Simulation summary

At the r²SCAN+rVV10 level, the etch step (*O)2Si(OH)2 + H2O(g) + H2O(g) → (*O)Si(OH)3 + *OH + H2O(g) (H2O breaking the Si-O back bond, with a second H2O as the proton's relay; once the site has reacted with 1 H2O) on amorphous SiO2 with 4.1 OH per nm² (at the Si that starts bonded to O at 1.61, O at 1.63, O at 1.63 and O at 1.63 Å, whose 1.63 Å bond breaks, 1.45 nm² cell) (remark: one patch of a glass that a learned potential made; one site of one small amorphous model; the surface is metastable, as it has a lower form) shows a Si-O distance at the transition state (a bond that the reaction forms) of 1.67 Å, a O-H distance at the transition state (a bond that the reaction forms, shorter of two) of 0.97 Å, a O-H distance at the transition state (a bond that the reaction forms, longer of two) of 1.01 Å, a O-H distance at the transition state (a bond that the reaction breaks, shorter of two) of 1.54 Å, a O-H distance at the transition state (a bond that the reaction breaks, longer of two) of 2.18 Å and a scissile Si–O bond length in the transition structure of 2.25 Å.